1. K2AgAuZrTe4 (C222): BLYP mixing energy relative to K2Ag2ZrTe4 and K2Au2ZrTe4 in the C222 structure 0.566 meV atom⁻¹